First-principles data

wurtzite AlN doped with 16.7% B on the cation sites, (0001) thin film under 0% biaxial strain, one quasirandom Al40B8N48 supercell
functional: r2SCAN meta-GGA
remark: the same calculation in r2SCAN+rVV10 missed its lab check
optical permittivity perpendicular to c: 4.32
optical permittivity along c: 4.50

wurtzite ZnO with Sr on 4.17% of the cation sites, stress-free, one quasi-random Zn46Sr2O48 cell
functional: r2SCAN meta-GGA
remark: the same calculation in r2SCAN+rVV10 missed its lab check
optical permittivity perpendicular to c: 4.28
optical permittivity along c: 4.33

Zr-substituted wurtzite AlN (cation-site fraction 18.8%) with compensating cation vacancies (cation-site fraction 6.25%), unstressed, disorder represented by a single Al36Zr9N48 quasirandom cell
functional: DFT (PBEsol)
remark: the same calculation in r2SCAN+rVV10 missed its lab check
optical permittivity perpendicular to c: 5.42
optical permittivity along c: 5.71

wurtzite AlN with La on 4.17% of the cation sites, stress-free, one quasi-random Al46La2N48 cell
functional: DFT (PBEsol)
remark: the same calculation in r2SCAN+rVV10 missed its lab check
optical permittivity perpendicular to c: 4.83
optical permittivity along c: 5.03

wurtzite AlN doped with 8.33% La on the cation sites, unstressed, disorder represented by a single Al44La4N48 quasirandom cell
functional: DFT (PBEsol)
remark: the same calculation in r2SCAN+rVV10 missed its lab check
optical permittivity perpendicular to c: 5.10
optical permittivity along c: 5.28

wurtzite GaN with Ca on 16.7% of the cation sites and Ta on 8.33% of the cation sites, stress-free, one quasi-random Ga36Ca8Ta4N48 cell
functional: HSE06 hybrid DFT
remark: the same calculation in r2SCAN+rVV10 missed its lab check
optical permittivity perpendicular to c: 5.35
optical permittivity along c: 5.44

B4-type GaN with 33.3% of its cation sites occupied by Sc, columnar dopant ordering along the c axis, Ga32Sc16N48 periodic cell, no epitaxial constraint, relaxed lattice
functional: r2SCAN meta-GGA
remark: the same calculation in r2SCAN+rVV10 missed its lab check
optical permittivity perpendicular to c: 5.76
optical permittivity along c: 5.83

wurtzite Al0.75Sc0.25N doped with 8.33% La on the cation sites, (0001) thin film under +2% biaxial strain, one quasirandom Al32Sc12La4N48 supercell
functional: r2SCAN+rVV10
remark: this method missed its lab check
optical permittivity perpendicular to c: 5.31
optical permittivity along c: 5.46

Si-substituted wurtzite AlN (cation-site fraction 12.5%) with compensating cation vacancies (cation-site fraction 4.17%), unstressed, disorder represented by a single Al40Si6N48 quasirandom cell
functional: HSE06 hybrid DFT
remark: the same calculation in r2SCAN+rVV10 missed its lab check
optical permittivity perpendicular to c: 4.13
optical permittivity along c: 4.30

wurtzite GaN doped with 4.17% B on the cation sites, (0001) thin film under 0% biaxial strain, one quasirandom Ga46B2N48 supercell
functional: r2SCAN+rVV10
remark: this method missed its lab check
optical permittivity perpendicular to c: 5.38
optical permittivity along c: 5.55

wurtzite GaN with oxygen substituted on 12.5% of anion sites and a compensating cation-vacancy concentration of 4.17% of cation sites, Ga46N42O6 periodic cell, no epitaxial constraint, relaxed lattice
functional: r2SCAN+rVV10
remark: this method missed its lab check
optical permittivity perpendicular to c: 5.10
optical permittivity along c: 5.26

wurtzite ZnO alloyed with Na and Y at 4.17% and 4.17% of the cation sites, respectively, unstressed, disorder represented by a single Zn44Na2Y2O48 quasirandom cell
functional: r2SCAN+rVV10
remark: this method missed its lab check
optical permittivity perpendicular to c: 4.23
optical permittivity along c: 4.28

wurtzite AlN with B on 6.25% of the cation sites, stress-free, one quasi-random Al45B3N48 cell
functional: r2SCAN meta-GGA
remark: the same calculation in r2SCAN+rVV10 missed its lab check
optical permittivity perpendicular to c: 4.24
optical permittivity along c: 4.42

wurtzite AlN alloyed with Be and Si at 8.33% and 8.33% of the cation sites, respectively, unstressed, disorder represented by a single Al40Be4Si4N48 quasirandom cell
functional: DFT-LDA
remark: the same calculation in r2SCAN+rVV10 missed its lab check
optical permittivity perpendicular to c: 4.50
optical permittivity along c: 4.75

wurtzite ZnO with Ca on 16.7% of the cation sites, stress-free, one quasi-random Zn40Ca8O48 cell
functional: HSE06 hybrid DFT
remark: the same calculation in r2SCAN+rVV10 missed its lab check
optical permittivity perpendicular to c: 3.58
optical permittivity along c: 3.61

wurtzite GaN alloyed with Ca and Si at 16.7% and 16.7% of the cation sites, respectively, unstressed, disorder represented by a single Ga32Ca8Si8N48 quasirandom cell
functional: HSE06 hybrid DFT
remark: the same calculation in r2SCAN+rVV10 missed its lab check
optical permittivity perpendicular to c: 5.01
optical permittivity along c: 5.09

wurtzite AlN alloyed with Ca and Si at 8.33% and 8.33% of the cation sites, respectively, (0001) thin film under -2% biaxial strain, one quasirandom Al40Ca4Si4N48 supercell
functional: r2SCAN+rVV10
remark: this method missed its lab check
optical permittivity perpendicular to c: 4.31
optical permittivity along c: 4.54

wurtzite AlN doped with 33.3% Y on the cation sites, (0001) thin film under -2% biaxial strain, one quasirandom Al32Y16N48 supercell
functional: DFT (PBEsol)
remark: the same calculation in r2SCAN+rVV10 missed its lab check
optical permittivity perpendicular to c: 5.69
optical permittivity along c: 5.78

wurtzite Al0.75Sc0.25N carrying Si on the cation sublattice at 8.33% site occupancy and C on the anion sublattice at 8.33% site occupancy, unstressed, disorder represented by a single Al32Sc12Si4C4N44 quasirandom cell
functional: r2SCAN+rVV10
remark: this method missed its lab check
optical permittivity perpendicular to c: 5.04
optical permittivity along c: 5.28

wurtzite Al0.75Sc0.25N doped with 16.7% La on the cation sites, unstressed, disorder represented by a single Al28Sc12La8N48 quasirandom cell
functional: r2SCAN+rVV10
remark: this method missed its lab check
optical permittivity perpendicular to c: 5.69
optical permittivity along c: 5.79

wurtzite Ga0.75Sc0.25N with charge-compensating vacancies on 2.08% of cation sites and 2.08% of N sites, unstressed, disorder represented by a single Ga35Sc12N47 quasirandom cell
functional: DFT-LDA
remark: the same calculation in r2SCAN+rVV10 missed its lab check
optical permittivity perpendicular to c: 6.11
optical permittivity along c: 6.27

wurtzite GaN doped with 33.3% Lu on the cation sites, (0001) thin film under 0% biaxial strain, one quasirandom Ga32Lu16N48 supercell
functional: r2SCAN+rVV10
remark: this method missed its lab check
optical permittivity perpendicular to c: 5.82
optical permittivity along c: 5.95

wurtzite ZnO alloyed with Li and Al at 4.17% and 4.17% of the cation sites, respectively, unstressed, disorder represented by a single Zn44Li2Al2O48 quasirandom cell
functional: HSE06 hybrid DFT
remark: the same calculation in r2SCAN+rVV10 missed its lab check
optical permittivity perpendicular to c: 3.62
optical permittivity along c: 3.67

wurtzite AlN with Be on 12.5% of the cation sites and Ti on 12.5% of the cation sites, stress-free, one quasi-random Al36Be6Ti6N48 cell
functional: r2SCAN meta-GGA
remark: the same calculation in r2SCAN+rVV10 missed its lab check
optical permittivity perpendicular to c: 4.83
optical permittivity along c: 5.17